DFT results

Si$_4$Ge$_3$Sn (space group R3m), neutral vacant Si site ($\mathrm{Va_{Si}}$) (site 3 of 4), 32-atom cell, chemical potentials of the pure elements | DFT-PBE | E$_f$ 1.1 eV
intermetallic Ti$_3$Al$_5$ (space group Pmmm), neutral Ti-on-Al antisite defect ($\mathrm{Ti_{Al}}$) (site 1 of 4), Ti-rich environment, 32 atoms per supercell | PET-OMAD-S (machine-learned potential) | E$_f$ 0.1 eV